Simulation summary

r²SCAN gives MgZr2Se4 in P2/m an interband part of Im ε(ω) at a photon energy of 0.5 eV of 14, an interband part of Im ε(ω) at a photon energy of 0.75 eV of 5.7, an interband part of Im ε(ω) at a photon energy of 1 eV of 3.0, an interband part of Im ε(ω) at a photon energy of 1.25 eV of 1.8, an interband part of Im ε(ω) at a photon energy of 1.5 eV of 1.1 and an interband part of Im ε(ω) at a photon energy of 2 eV of 3.0.

r²SCAN gives CaRhAs in P-62m an interband part of Im ε(ω) at a photon energy of 0.5 eV of 7.7, an interband part of Im ε(ω) at a photon energy of 0.75 eV of 19, an interband part of Im ε(ω) at a photon energy of 1 eV of 20, an interband part of Im ε(ω) at a photon energy of 1.25 eV of 20, an interband part of Im ε(ω) at a photon energy of 1.5 eV of 20 and an interband part of Im ε(ω) at a photon energy of 2 eV of 11.

r²SCAN gives Sr₄Cu₃Ag in #25 an interband part of Im ε(ω) at a photon energy of 0.5 eV of 23, an interband part of Im ε(ω) at a photon energy of 0.75 eV of 42, an interband part of Im ε(ω) at a photon energy of 1 eV of 26, an interband part of Im ε(ω) at a photon energy of 1.25 eV of 17, an interband part of Im ε(ω) at a photon energy of 1.5 eV of 14 and an interband part of Im ε(ω) at a photon energy of 2 eV of 10.

r²SCAN gives Ba₂Ir₂ZnSn₃ in #8 an interband part of Im ε(ω) at a photon energy of 3 eV of 9.8 and an interband part of Im ε(ω) at a photon energy of 5 eV of 6.6.

r²SCAN gives MgMn₄S₈ in #216 an interband part of Im ε(ω) at a photon energy of 3 eV of 7.2 and an interband part of Im ε(ω) at a photon energy of 5 eV of 5.0.

r²SCAN predicts that Zr₂SnSiTe₂ in #115 has an interband part of Im ε(ω) at a photon energy of 3 eV of 17 and an interband part of Im ε(ω) at a photon energy of 5 eV of 13.

r²SCAN predicts that Ti5Ru4Pd in P4/mmm has an interband part of Im ε(ω) at a photon energy of 0.5 eV of 49, an interband part of Im ε(ω) at a photon energy of 0.75 eV of 37, an interband part of Im ε(ω) at a photon energy of 1 eV of 29, an interband part of Im ε(ω) at a photon energy of 1.25 eV of 24, an interband part of Im ε(ω) at a photon energy of 1.5 eV of 20 and an interband part of Im ε(ω) at a photon energy of 2 eV of 29.

r²SCAN gives Ca₆MgIn₅ in #65 an interband part of Im ε(ω) at a photon energy of 0.5 eV of 39, an interband part of Im ε(ω) at a photon energy of 0.75 eV of 15, an interband part of Im ε(ω) at a photon energy of 1 eV of 11, an interband part of Im ε(ω) at a photon energy of 1.25 eV of 13, an interband part of Im ε(ω) at a photon energy of 1.5 eV of 15 and an interband part of Im ε(ω) at a photon energy of 2 eV of 13.

r²SCAN predicts that NbNiZn in #51 has an interband part of Im ε(ω) at a photon energy of 0.5 eV of 43, an interband part of Im ε(ω) at a photon energy of 0.75 eV of 43, an interband part of Im ε(ω) at a photon energy of 1 eV of 42, an interband part of Im ε(ω) at a photon energy of 1.25 eV of 35, an interband part of Im ε(ω) at a photon energy of 1.5 eV of 35 and an interband part of Im ε(ω) at a photon energy of 2 eV of 31.

r²SCAN gives SrNbTeO6 in P-31c an interband part of Im ε(ω) at a photon energy of 0.5 eV of 0.00, an interband part of Im ε(ω) at a photon energy of 0.75 eV of 0.00, an interband part of Im ε(ω) at a photon energy of 1 eV of 0.00, an interband part of Im ε(ω) at a photon energy of 1.25 eV of 0.00, an interband part of Im ε(ω) at a photon energy of 1.5 eV of 1.6 and an interband part of Im ε(ω) at a photon energy of 2 eV of 4.9.

r²SCAN gives Nb2IrPd in P4/mmm an interband part of Im ε(ω) at a photon energy of 0.5 eV of 28, an interband part of Im ε(ω) at a photon energy of 0.75 eV of 30, an interband part of Im ε(ω) at a photon energy of 1 eV of 30, an interband part of Im ε(ω) at a photon energy of 1.25 eV of 42, an interband part of Im ε(ω) at a photon energy of 1.5 eV of 38 and an interband part of Im ε(ω) at a photon energy of 2 eV of 28.

r2SCAN+rVV10 gives RbAgHfTeSeS in P21/m an interband part of Im ε(ω) at a photon energy of 3 eV of 8.8 and an interband part of Im ε(ω) at a photon energy of 5 eV of 7.2.

r²SCAN predicts that Rh₅Zn in #12 has an interband part of Im ε(ω) at a photon energy of 0.5 eV of 228, an interband part of Im ε(ω) at a photon energy of 0.75 eV of 138, an interband part of Im ε(ω) at a photon energy of 1 eV of 93, an interband part of Im ε(ω) at a photon energy of 1.25 eV of 60, an interband part of Im ε(ω) at a photon energy of 1.5 eV of 45 and an interband part of Im ε(ω) at a photon energy of 2 eV of 24.

r²SCAN predicts that LaRhAg in Cmcm has an interband part of Im ε(ω) at a photon energy of 3 eV of 14 and an interband part of Im ε(ω) at a photon energy of 5 eV of 8.0.

r²SCAN gives Sr₂CuAu₃Ga₄ in #115 an interband part of Im ε(ω) at a photon energy of 0.5 eV of 96, an interband part of Im ε(ω) at a photon energy of 0.75 eV of 39, an interband part of Im ε(ω) at a photon energy of 1 eV of 27, an interband part of Im ε(ω) at a photon energy of 1.25 eV of 24, an interband part of Im ε(ω) at a photon energy of 1.5 eV of 24 and an interband part of Im ε(ω) at a photon energy of 2 eV of 18.

r²SCAN gives TiV₂Cu in #99 an interband part of Im ε(ω) at a photon energy of 0.5 eV of 73, an interband part of Im ε(ω) at a photon energy of 0.75 eV of 57, an interband part of Im ε(ω) at a photon energy of 1 eV of 43, an interband part of Im ε(ω) at a photon energy of 1.25 eV of 33, an interband part of Im ε(ω) at a photon energy of 1.5 eV of 31 and an interband part of Im ε(ω) at a photon energy of 2 eV of 26.